Simulation summary

non-crystalline In–Ga–Zn oxide with [In]:[Ga]:[Zn] = 4:1:1, In atom (bonded to 5 O at 2.06 to 2.33 Å), defect-free, quenched sample 7 by r2SCAN with semicore states (remark: such values missed their lab check, which had only other elements; a learned potential made the glass) => quadrupole coupling C_Q of ¹¹⁵In -219 MHz
non-crystalline In-Zn oxide of metal composition In:Zn = 1:3, In atom (bonded to 6 O at 2.08 to 2.34 Å), defect-free, quenched sample 5 by r2SCAN with semicore states (remark: such values missed their lab check, which had only other elements; a learned potential made the glass) => quadrupole coupling C_Q of ¹¹⁵In -229 MHz
non-crystalline In-Zn oxide of metal composition In:Zn = 5:1, In atom (bonded to 5 O; 3.17 Å from the defect) at interstitial H (charge +1; as a hydroxyl; nearest metals In at 2.7 Å, Zn at 2.7 Å, In at 2.8 Å, In at 2.9 Å and In at 3.2 Å) by r²SCAN (remark: such values missed their lab check, which had only other elements; a learned potential made the glass; includes a lasting rearrangement of the glass) => quadrupole coupling C_Q of ¹¹⁵In 279 MHz, field-gradient asymmetry η 0.45
non-crystalline In–Ga–Zn oxide with [In]:[Ga]:[Zn] = 3:2:1, In atom (bonded to 6 O; 2.86 Å from the defect) at interstitial H (charge -1; as a hydroxyl; nearest metals Ga at 2.3 Å, In at 2.3 Å, In at 2.6 Å, In at 2.9 Å and Ga at 2.9 Å) by r²SCAN (remark: such values missed their lab check, which had only other elements; a learned potential made the glass; it may ionize in a larger cell; metals trap two of the electrons, and in HSE06 such forms are almost never as stable as charge +1) => quadrupole coupling C_Q of ¹¹⁵In 215 MHz, field-gradient asymmetry η 0.39
non-crystalline In-Zn oxide of metal composition In:Zn = 1:1, In atom (bonded to 6 O; 3.99 Å from the defect) at interstitial H (charge -1; as H on metal; nearest metals Zn at 1.6 Å, In at 1.9 Å, Zn at 2.2 Å, In at 3.2 Å and In at 3.2 Å) by r²SCAN (remark: such values missed their lab check, which had only other elements; a learned potential made the glass; usually not the lowest form at this charge) => quadrupole coupling C_Q of ¹¹⁵In -174 MHz, field-gradient asymmetry η 0.24
non-crystalline In-Ga oxide of metal composition In:Ga = 2:1, In atom (bonded to 4 O and 1 H; to 6 O without the defect; 1.93 Å from the defect) at interstitial H (charge -1; as H on metal; nearest metals In at 1.8 Å, In at 1.9 Å, In at 2.9 Å, In at 3.0 Å and Ga at 3.7 Å) by LAK on r2SCAN geometries (remark: such values missed their lab check, which had only other elements; a learned potential made the glass; usually not the lowest form at this charge) => quadrupole coupling C_Q of ¹¹⁵In -188 MHz
non-crystalline In–Ga–Zn oxide with [In]:[Ga]:[Zn] = 3:1:1, In atom (bonded to 5 O at 2.09 to 2.17 Å) (the higher in coupling of 2 such), defect-free, quenched sample 8 by LAK on r2SCAN geometries (remark: such values missed their lab check, which had only other elements; a learned potential made the glass) => quadrupole coupling C_Q of ¹¹⁵In 234 MHz
non-crystalline In-Zn oxide of metal composition In:Zn = 1:2, In atom (bonded to 5 O at 2.07 to 2.28 Å) (the lower in coupling of 2 such), defect-free, quenched sample 6 by r2SCAN with semicore states (remark: such values missed their lab check, which had only other elements; a learned potential made the glass) => quadrupole coupling C_Q of ¹¹⁵In -208 MHz
non-crystalline In-Ga oxide of metal composition In:Ga = 1:2, In atom (bonded to 6 O at 2.07 to 2.53 Å), defect-free, quenched sample 4 by LAK on r2SCAN geometries (remark: such values missed their lab check, which had only other elements; a learned potential made the glass) => quadrupole coupling C_Q of ¹¹⁵In -164 MHz
non-crystalline In-Ga oxide of metal composition In:Ga = 3:1, In atom (bonded to 6 O; 2.52 Å from the defect) at interstitial H (charge -1; as a hydroxyl; nearest metals In at 2.5 Å, Ga at 2.7 Å, In at 2.8 Å, In at 2.8 Å and In at 3.1 Å) by r²SCAN (remark: such values missed their lab check, which had only other elements; a learned potential made the glass; metals trap two of the electrons, and in HSE06 such forms are almost never as stable as charge +1) => quadrupole coupling C_Q of ¹¹⁵In -268 MHz, field-gradient asymmetry η 0.83
amorphous In-Ga-Zn oxide (In:Ga:Zn = 5:1:3), In atom (neighbours O at 2.12, 2.18, 2.21, 2.25 and 2.26 Å; H at 1.95 Å; nearest metal In at 3.10 Å; 1.95 Å from the defect) at an O vacancy holding one H (charge +1; as H on metal; the missing O was bonded to 4 In; nearest metals In at 2.0 Å, In at 2.0 Å, In at 2.3 Å, In at 3.6 Å and In at 3.6 Å) by HSE06 on r2SCAN geometries (remark: such values missed their lab check, which had only other elements; a learned potential made the glass) => quadrupole coupling C_Q of ¹¹⁵In 89 MHz, field-gradient asymmetry η 0.56
non-crystalline In-Ga oxide of metal composition In:Ga = 1:1, In atom (bonded to 6 O at 2.09 to 2.33 Å), defect-free, quenched sample 5 by r2SCAN with semicore states (remark: such values missed their lab check, which had only other elements; a learned potential made the glass) => quadrupole coupling C_Q of ¹¹⁵In 200 MHz